Formula & Symmetry & Theory & Voigt–Reuss–Hill shear modulus [GPa] & Hill Young's modulus EH [GPa] & Polycrystalline Poisson's ratio ν (Hill average) & Polycrystalline P-wave velocity [km s⁻¹] & Aggregate shear-wave velocity VS [km s⁻¹] & θD from the mean sound velocity [K] \\
\hline
Ir₂CuZn₃ & P2/m & PET-OMAD-S (machine-learned potential) & 67.30 & 180.3 & 0.340 & 4.509 & 2.223 & 315.3 \\